Computed values

When calcium substituting for sodium in NaAg3HfS4 (space group P-43m) (1 out of 4) is calculated with DFT (r2SCAN), the substitution energy is -0.1 eV.

We ran PET-OMat-S (machine-learned potential) on magnesium substituting for titanium (14-fold site) in Ti2Ni (space group Fd-3m) (1 out of 16) and found that its substitution energy is 0.2 eV.

We ran BEEF-vdW on nickel substituting for copper in Hf3Cu (space group P4/mmm) (1 out of 8) (remark: doubtful: it includes the strain energy of another functional's geometry) and found that its substitution energy is -0.6 eV.

We ran DFT (r2SCAN) on copper substituting for gold (site 1 of 3) in Y4PtAu3 (space group Pmm2) (1 out of 12) and found that its substitution energy is 1.4 eV.

When Bi substituting for Pt in PtS (space group P42/mmc) (1 in 16) is calculated with MACE-MPA-0 (machine-learned potential), the substitution energy is 0.8 eV.

We ran DFT-PBEsol on nickel substituting for palladium (5-fold site) in MgPd4Sn2 (space group R-3m) (1 out of 16) and found that its substitution energy is 0.9 eV.

When iodine substituting for selenium (next to 1 Pd and 3 Rh) in Rh5PdSe8 (space group F222) (1 out of 16) is calculated with DFT (r2SCAN), the substitution energy is 0.7 eV.

When phosphorus substituting for nitrogen in LaZrN2 (space group R-3m) (1 out of 14) is calculated with DFT (LDA) (remark: doubtful: it includes the strain energy of another functional's geometry), the substitution energy is 2.6 eV.

We ran SevenNet-0 (machine-learned potential) on zinc substituting for niobium in scheelite LaNbO4 (1 out of 10) and found that its substitution energy is 9.4 eV.

We ran DFT (r2SCAN) on iodine substituting for selenium in Th3P4-type La3Se4 (1 out of 16) and found that its substitution energy is 1.9 eV.

We ran DFT (r2SCAN) on antimony substituting for tellurium (site 1 of 4) in Cd6HgSe3Te4 (space group Imm2) (1 out of 8) and found that its substitution energy is 1.8 eV.

When palladium substituting for silicon in SiS2 (space group P21/c) (1 out of 12) is calculated with r2SCAN+D3(BJ), the substitution energy is 3.4 eV.